First-principles data

Calculations on wurtzite germanium carbide with DFT (PBEsol) (remark: without LO-TO splitting) yield a top optical phonon of 763 cm-1.
With PET-OMat-S (machine-learned potential), we obtain for GaAlN2 [R-3m] (+2% biaxial strain in the (11-20) plane) a volume of 9 Å³/atom.
With PET-OMAD-S+D3(BJ) (machine-learned potential), we obtain for hexagonal lanthanum oxysulphide (biaxially strained by +4.5% in the (0001) plane) a mean lattice thermal conductivity at 300 K of 2.244 W/(m K), a lattice thermal conductivity across the c axis at 300 K of 2.156 W/(m K), a lattice thermal conductivity along the c axis at 300 K of 2.418 W/(m K) and a mean lattice thermal conductivity at 300 K with a single isotope of each element of 2.245 W/(m K). Experiment gives unstrained La2O2S (hexagonal, P-3m1) a thermal conductivity of 0.05 W/(cm K) (single crystal).
With HSE06@PBE, we obtain for CsO [Immm] (+2.4% biaxial strain in the (001) plane, other dimensions held) a calculated smallest direct gap of 3.305 eV.